Computed values

- trigonal Cs2LiIrBr6 in P-3m1: DFT (LDA) calculated Eg 1.6 eV
- trigonal ScGa2Al3N6 in P3m1, oxygen incorporated on the nitrogen sublattice (site 4 of 6), 1 in 18: OFR2 total spin moment per cell 0.920 Bohr magnetons, maximum local spin moment 0.155 Bohr magnetons
- MgRh2PtB in P4/mmm, neutral B vacancy, 30-atom cell: optB88-vdW DOS near EF (about ±0.4 eV) 0.810 states/eV per atom
- antiperovskite MgCo3C, lithium incorporated on the magnesium sublattice, 1 in 8: r2SCAN+rVV10 DOS near EF (about ±0.4 eV) 0.568 states/eV per atom, spin polarization near EF -7.55 %, maximum local spin moment 0.963 Bohr magnetons
- orthorhombic HfTa5Mo6 in Immm, (001)-oriented surface, 6.8 Å film: DFT (PBEsol) surface energy σ 3.0 J/m²
- rhombohedral LaAuS2 in R-3m, cadmium incorporated on the gold sublattice, 1 in 7: mTASK total spin moment per cell 0.997 Bohr magnetons, maximum local spin moment 0.284 Bohr magnetons
- IrPd5 in P-6m2, (11-20) surface, 4.1 Å film: PET-MAD-S 1.6 (machine-learned potential) surface energy σ 2.0 J/m²
- monoclinic In2Ga2P3As in Cm, (010)-oriented surface, 8.1 Å film: HISS calculated Eg 2.5 eV
- hexagonal NbAu2 in P6/mmm, (11-20)-oriented surface, 9.2 Å film: rev-vdW-DF2 DOS near EF (about ±0.2 eV) 1.006 states/eV per atom
- cubic Zr4As3 in I-43d, neutral zirconium self-interstitial, 28-atom cell, Zr-rich: PET-MAD-S 1.6 (machine-learned potential) ΔEf 5.1 eV
- Zn5S2SeTe2 in R3m, neutral Te vacancy (site 2 of 2), 40-atom cell: GW (G₀W₀@r2SCAN) calculated width of the largest electronic gap close to EF 1.611 eV, calculated E_gap (HOMO-LUMO) 1.611 eV
- orthorhombic TaNbNi in Fddd, (100)-oriented surface, 3.8 Å film: DFT (r2SCAN) work function 4.4 eV
- orthorhombic Ga4TeSe3 in Pmn2_1, bismuth incorporated on the tellurium sublattice, 1 in 4: HSE06+D3(BJ) (remark: doubtful: it includes the strain energy of another functional's geometry) substitutional energy 1.7 eV
- monoclinic Y3Zn9Al2 in C2/m, neutral yttrium on the aluminum site, 28-atom cell, from the pure elements: PET-MAD-S 1.6 (machine-learned potential) ΔEf 1.4 eV
- pyrite-type SiN2, cadmium incorporated on the silicon sublattice, 1 in 16: TASK total spin moment per cell 2 Bohr magnetons, maximum local spin moment 0.236 Bohr magnetons
- tetragonal HfAuIn in I4/mmm, (110)-oriented surface, 9.5 Å film: hybrid DFT (HSE06) calculated Eg 0.0 eV
- tetragonal TaPd5Al in P4/mmm, neutral vacant tantalum site, 28-atom cell: DFT (r2SCAN) DOS near EF (about ±0.4 eV) 0.287 states/eV per atom
- rhombohedral CsIF6 in R-3: PET-MAD-S 1.6 (machine-learned potential) (remark: without LO-TO splitting) highest-frequency Γ mode without LO–TO splitting 569 cm^-1
- SrPdAl3, thin (100)-oriented layer, about 13 Å thick, with Sn for the outermost Al: DFT (PBEsol) mean NN distance 2.668 Å, separation of the outermost nuclei along the surface normal 11.48 Å, dNN between a substituted site and the rest of the film 2.612 Å
- Cu2HfSe2Te in C2/m, (110) surface, 7.7 Å film: hybrid DFT (HSE06) calculated Eg 2.0 eV
- L12 TiRh3, tungsten incorporated on the titanium sublattice, 1 in 8: r2SCAN+SOC substitutional energy 1.3 eV
- cubic Ra2LuMoO6 in Fm-3m, neutral lutetium on the radium site, 40-atom cell, from the pure elements: r2SCAN+SOC ΔEf 2.2 eV
- triclinic Ga2Al5GeSb8 in P1, close pair: GAM (remark: doubtful: it includes the strain energy of another functional's geometry) pair interaction energy (negative = attractive) -0.006 eV
- tetragonal NdNi2P2 in I4/mmm: DFT (PBEsol) cell volume per atom 14 A^3/atom